First-principles data

When Ag2AlBS4 (space group I-4) (+1.5% biaxial strain in the (001) plane) is calculated with r²SCAN, the volume is 18.8 Å³ per atom.
When Cu₂NiSc₃ (space group Cmmm, #65) (+1.5% biaxial strain in the (001) plane) is calculated with PBEsol, the wavenumber of the lowest-lying optical phonon at the Brillouin zone centre (negative if imaginary) is 41.26 cm-1.
We ran HSEsol on β-BeO (at 2.5 GPa) and found that its theoretical bandgap energy is 9.05 eV. In experiments on BeO (P63mc) at ambient pressure, the band gap is 10.6 eV.
We ran MACE-MPA-0 (machine-learned potential) on Hg₃Mg₂S₄Te (space group R3m, #160) and found that its arithmetic mean of the Voigt and Reuss shear moduli is 15.29 GPa, its Hill-averaged Young's modulus is 41.03 GPa, its elastic modulus C11 is 66.72 GPa, its elastic modulus C12 is 35.91 GPa, its elastic modulus C13 is 27.76 GPa and its elastic modulus C33 is 73.36 GPa.
When GeScSbSe (space group P3m1, #156) is calculated with SevenNet-l3i5+D3(BJ) (machine-learned potential) (remark: without LO-TO splitting), the ω_max(Γ) is 283 cm-1.
When SOCl₂ (space group P2₁/m, #11) (at 4 GPa) is calculated with HSE06+D3(BJ) (remark: without LO-TO splitting), the ω_max(Γ) is 1275 cm-1.
When GaCu₄Hf (space group F4̄3m, #216) is calculated with HSE06, the volume is 13.9 Å³ per atom.
We ran r2SCAN50 on CsLaS2 (space group R-3m) and found that its volume is 32.5 Å³ per atom.
We ran r²SCAN on theta-Al2O3 (space group C2/m) (+0.8% uniaxial strain along [100]) and found that its theoretical smallest direct gap is 5.835 eV. As measured, unstrained Al2O3 (α, R-3c) has a band gap of 8.8 eV (300 K).
We ran PBEsol on SnCoCl₅F (space group P1, #1) (at 0.5 GPa) and found that its total magnetic moment per atom is 0.38 μB/atom.
When VIrPd (space group P63/mmc) is calculated with PBEsol, the volume is 13.8 Å³ per atom.
When BiLi₂SbSe₄ (space group P2/m, #10) is calculated with HSE06, the theoretical bandgap energy is 1.27 eV.